DFT results

[r2SCAN+rVV10] bare W(110), reaction [C2H5O]* + MoF6 → F* + [C2H5O]MoF5 at a full inhibitor layer of ethanol (bound by EtOH → C2H5O* + ½ H2; 6.7 per nm²), 1.48 nm² cell (remark: not checked against measurements; the top may be a constrained point on the way into the layer): transition-state energy (relative to the separated reactants) = -0.71 eV
[optB88-vdW//r2SCAN+rVV10] bare Cu(111) slab, reaction HfCp(OMe)3 → Hf(C5H5)(OMe)2* + OMe* (HfCp(OMe)3 = (cyclopentadienyl)trimethoxohafnium) at a full inhibitor layer of butanethiol (bound by BuSH → C4H9S* + ½ H2; 6.1 per nm²), less one molecule per cell,, slab cell with a surface area of 1.48 nm² (remark: not checked against measurements; the inhibitors move aside, over an unknown barrier): transition-state energy (relative to the separated reactants) = 1.97 eV, activation barrier (from the adsorbed state) = 3.03 eV, shift of the transition-state energy by the inhibitor (inhibited less uninhibited surface, each at its best site) = 2.33 eV
[optB88-vdW//r2SCAN+rVV10] bare TiN(100), reaction Mo(CO)6 → Mo(CO)5* + CO* at a full inhibitor layer of butanoic acid (bound by nPrCOOH → C4H7O2* + ½ H2; 5.6 per nm²), less one molecule per cell,, 1.78 nm² cell (remark: not checked against measurements; from a constrained structure, not a true saddle): transition-state energy (relative to the separated reactants) = 1.10 eV, activation barrier (from the adsorbed state) = 1.65 eV, shift of the transition-state energy by the inhibitor (inhibited less uninhibited surface, each at its best site) = 1.92 eV
[HSE06-D3(BJ)//r2SCAN+rVV10] non-crystalline Al2O3 with 7.2 surface OH groups per square nanometer, reaction O-H* + MoO2(acac)2 → O-MoO2(acac)* + Hacac (MoO2(acac)2 = bis(acetylacetonato)dioxomolybdenum) at a full inhibitor layer of (dimethylamino)trimethylsilane (bound by SiMe3(NMe2) + H* → SiC3H9* + C2H7N; 2.7 per nm²), slab cell with a surface area of 1.11 nm² (remark: not checked against measurements; from a constrained structure, not a true saddle; one patch of a glass that a learned potential made; the slab has a lower form; the true top may be higher): transition-state energy (relative to the separated reactants) = 0.63 eV, activation barrier (from the adsorbed state) = 1.64 eV
[HSE06-D3(BJ)//r2SCAN+rVV10] non-crystalline SiO2 with 4.1 surface OH groups per square nanometer, reaction O-[C5H10F3Si]* + HfCl4 → O-HfCl3* + [C5H10F3Si]Cl at a full inhibitor layer of (dimethylamino)dimethyl(3,3,3-trifluoropropyl)silane (bound by SiMe2(C2H4CF3)(NMe2) + H* → SiC5H10F3* + C2H7N; 2.1 per nm²), slab cell with a surface area of 1.45 nm² (remark: not checked against measurements; one patch of a glass that a learned potential made; the slab has a lower form): transition-state energy (relative to the separated reactants) = 1.41 eV, activation barrier (from the adsorbed state) = 2.03 eV, reaction energy (from the separated reactants to the adsorbed products) = -0.18 eV, reaction energy (from the separated reactants to the separated products) = 0.48 eV
[r2SCAN+rVV10] bare Ru(0001) slab, reaction [C4H9Si]H* + HfCl4 → [C4H9Si]HfCl3* + HCl at a full inhibitor layer of butylsilane (bound by SiH3(nBu) → SiC4H10* + H2; 6.3 per nm²), less one molecule per cell,, slab cell with a surface area of 1.57 nm² (remark: not checked against measurements; from a constrained structure, not a true saddle; the reference layer relaxed to a lower form; the top may be a constrained point on the way into the layer): transition-state energy (relative to the separated reactants) = 2.21 eV
[rev-vdW-DF2//r2SCAN+rVV10] non-crystalline HfO2 with 6.7 surface OH groups per square nanometer, reaction [CH3S]* + HfCl4 → Cl* + [CH3S]HfCl3 at a full inhibitor layer of methanethiol (bound by MeSH + OH* → CH3S* + H2O; 3.3 per nm²), slab cell with a surface area of 1.19 nm² (remark: not checked against measurements; from a constrained structure, not a true saddle; one patch of a glass that a learned potential made; the constraint may raise the top; the products lie above the transition state): transition-state energy (relative to the separated reactants) = -0.31 eV
[rev-vdW-DF2//r2SCAN+rVV10] hydroxylated (0001) surface of wurtzite ZnO with 5.6 bridging OH groups per nm², reaction Ru(tmm)(CO)3 → Ru(tmm)(CO)2* + CO (Ru(tmm)(CO)3 = tricarbonyl(trimethylenemethane)ruthenium) at a full inhibitor layer of (dimethylamino)trimethylsilane (bound by SiMe3(NMe2) + H* → SiC3H9* + C2H7N; 2.8 per nm²), less one molecule per cell,, slab cell with a surface area of 1.44 nm² (remark: not checked against measurements; from a constrained structure, not a true saddle; the polar slab has an unscreened field): transition-state energy (relative to the separated reactants) = 1.15 eV, activation barrier (from the adsorbed state) = 1.81 eV, shift of the transition-state energy by the inhibitor (inhibited less uninhibited surface, each at its best site) = 0.35 eV